DFT results

When a (11-20)-oriented As2 Hf4 P1 Sb1 surface (space group P-6m2, hexagonal) (film thickness 5.6 Å) is calculated with r²SCAN, the mean nearest-neighbor separation is 2.584 Å, the geometric slab thickness excluding atomic radii is 4.450 Å and the minimum atomic pair distance r$_{min}$ is 2.527 Å.